Task: estimate the r²SCAN result for Zr4SnSiGe2 [Cm].
Answer: average distance from Si to its 9 nearest neighbors 2.775 Å and average distance from Sn to its 9 nearest neighbors 2.902 Å